{"formula": "Rb3TlCe3S8", "sg": "R-3m", "xc": "r2SCAN+rVV10", "first-neighbor distance r(Ce–S) [Å]": 2.80, "first-neighbor distance r(Tl–S) [Å]": 2.81, "first-neighbor distance r(Rb–S) [Å]": 3.33}
{"formula": "C10H22MgO2", "sg": "C2/c", "xc": "r2SCAN+rVV10", "modulus of rigidity [GPa]": 6.0, "Young's modulus (Y) [GPa]": 15.7, "Poisson's coefficient ν": 0.30, "density [g/cm3]": 1.16, "bulk modulus of elasticity [GPa]": 12.2, "universal anisotropy factor AU": 2.5}